DFT results

According to r2SCAN+rVV10, the reaction In-O + H2O → In-OH + H-O of one molecule with one In-O bond in In2O3 in the amorphous state (at one 2.07 Å bond picked for a low transition state and for a low product, with the attacked In bonded to 5 O, and the leaving O to 3 In at angles of 90° and 143° to the bond, with the molecule beside it, before it reacts) (remark: a learned potential made the glass; other bonds change too) has a distance from the attacked In to the leaving O of 2.22 Å, a distance from the attacked In to the molecule's O of 3.06 Å, a distance from the molecule's O to the transferred H of 1.07 Å and a distance from the leaving O to the transferred H of 1.34 Å.